Calculated properties

* orthorhombic AgAuLa<sub>2</sub>Sn<sub>4</sub> (Amm2): HSE06 hybrid DFT lowest optical phonon at the zone centre (negative if imaginary) 34.41 cm⁻¹
* rhombohedral CaLa<sub>2</sub>O<sub>6</sub>Rh (R-3): GGA-PBEsol lowest optical phonon at the zone centre (negative if imaginary) 100.6 cm⁻¹
* monoclinic AgF<sub>6</sub>S<sub>16</sub>Sb (C2/c), pressure: 1 GPa: r2SCAN+D3(BJ) lowest optical phonon at the zone centre (negative if imaginary) 26.08 cm⁻¹
* CsSnI2Br (Pmmm): PET-MAD-S 1.6 (machine-learned potential) lowest optical phonon at the zone centre (negative if imaginary) 20.38 cm⁻¹
* RuBi2O6 (C2/m): SevenNet-0 (machine-learned potential) lowest optical phonon at the zone centre (negative if imaginary) 35.49 cm⁻¹
* tetragonal Au<sub>4</sub>Hg<sub>2</sub>Y (I4/mmm): PET-OMAD-S (machine-learned potential) lowest optical phonon at the zone centre (negative if imaginary) 31.61 cm⁻¹
* orthorhombic ordered Mg<sub>0.2</sub>Zn<sub>0.8</sub>S<sub>0.8</sub>Se<sub>0.2</sub> (Imm2): PET-MAD-S 1.6 (machine-learned potential) lowest optical phonon at the zone centre (negative if imaginary) 58.78 cm⁻¹
* hexagonal NiPbY (P6<sub>3</sub>/mmc): SevenNet-0 (machine-learned potential) lowest optical phonon at the zone centre (negative if imaginary) -71.98 cm⁻¹
* trigonal Ge<sub>4</sub>Ni<sub>2</sub>Ru<sub>5</sub> (P3m1): MACE-MPA-0 (machine-learned potential) lowest optical phonon at the zone centre (negative if imaginary) 46.17 cm⁻¹
* cubic CuInIrZr (F-43m): vdW-DF-C09 lowest optical phonon at the zone centre (negative if imaginary) 98.74 cm⁻¹
* RbKZnS (F-43m): AM05 lowest optical phonon at the zone centre (negative if imaginary) 51.02 cm⁻¹
* monoclinic AsB<sub>2</sub>In<sub>4</sub>N<sub>4</sub>P (Cm): GGA-PBEsol lowest optical phonon at the zone centre (negative if imaginary) 77.40 cm⁻¹
* trigonal BaFeO<sub>6</sub>S (P312): PET-OMat-S+D3(BJ) (machine-learned potential) lowest optical phonon at the zone centre (negative if imaginary) 96.25 cm⁻¹
* tetragonal BiLiMn (P4/nmm): GGA-PBEsol (remark: not the ground state) lowest optical phonon at the zone centre (negative if imaginary) 33.06 cm⁻¹
* orthorhombic Co<sub>2</sub>NbRu<sub>4</sub>W (Pmm2): SevenNet-0 (machine-learned potential) lowest optical phonon at the zone centre (negative if imaginary) 70.80 cm⁻¹
* tetragonal Ba<sub>3</sub>Ni<sub>2</sub>O<sub>6</sub> (I4/mmm): MACE-MPA-0 (machine-learned potential) lowest optical phonon at the zone centre (negative if imaginary) 65.90 cm⁻¹
* tetragonal AgHfZr (I4mm): MACE-MPA-0 (machine-learned potential) lowest optical phonon at the zone centre (negative if imaginary) 104.5 cm⁻¹
* tetragonal NTi<sub>8</sub> (P4<sub>2</sub>/mnm): GGA-PBEsol lowest optical phonon at the zone centre (negative if imaginary) -49.96 cm⁻¹
* rhombohedral Al<sub>2</sub>BaO<sub>6</sub>Ti (R32): rigid-ion Morse (force field) lowest optical phonon at the zone centre (negative if imaginary) -202.6 cm⁻¹
* hexagonal BiRbSn (P6<sub>3</sub>mc): N12 lowest optical phonon at the zone centre (negative if imaginary) 25.05 cm⁻¹
* orthorhombic AsGa<sub>5</sub>S<sub>3</sub>Sb<sub>2</sub> (Pmm2): GGA-PBEsol lowest optical phonon at the zone centre (negative if imaginary) 40.08 cm⁻¹
* rhombohedral Au<sub>2</sub>SeW (R-3m): GGA-PBEsol lowest optical phonon at the zone centre (negative if imaginary) 25.01 cm⁻¹
* tetragonal Bi<sub>8</sub>PtRh<sub>2</sub>Zn (I4/mmm): GGA-PBEsol lowest optical phonon at the zone centre (negative if imaginary) 46.49 cm⁻¹
* trigonal O<sub>6</sub>Pd<sub>2</sub>Zr (P-31m): vdW-DF lowest optical phonon at the zone centre (negative if imaginary) 178.3 cm⁻¹
* Sc2MnAgC (P4/mmm): r2SCAN meta-GGA (remark: not the ground state; doubtful) lowest optical phonon at the zone centre (negative if imaginary) 90.22 cm⁻¹
* trigonal AuBTi (P-3m1): MACE-MPA-0 (machine-learned potential) lowest optical phonon at the zone centre (negative if imaginary) 39.20 cm⁻¹
* trigonal Hg<sub>2</sub>SSnTe<sub>2</sub> (P3m1): GGA-PBEsol lowest optical phonon at the zone centre (negative if imaginary) 23.02 cm⁻¹
* tetragonal BeMgP<sub>4</sub>Si<sub>2</sub> (I-4): GGA-PBEsol lowest optical phonon at the zone centre (negative if imaginary) 130.5 cm⁻¹
* cubic ordered Sn<sub>0.5</sub>Si<sub>2.5</sub>N<sub>4</sub> (F-43m): GFN1-xTB (tight binding) lowest optical phonon at the zone centre (negative if imaginary) 169.4 cm⁻¹
* rhombohedral Hg<sub>5</sub>Mg<sub>2</sub>S<sub>7</sub> (R-3m): SevenNet-l3i5 (machine-learned potential) lowest optical phonon at the zone centre (negative if imaginary) -94.88 cm⁻¹
* tetragonal As<sub>4</sub>Hg<sub>2</sub>PbSi (I-42m): PET-OMat-S (machine-learned potential) lowest optical phonon at the zone centre (negative if imaginary) 18.95 cm⁻¹
* carbon dioxide-I, pressure: 2 GPa: SevenNet-l3i5+D3(BJ) (machine-learned potential) lowest optical phonon at the zone centre (negative if imaginary) 69.98 cm⁻¹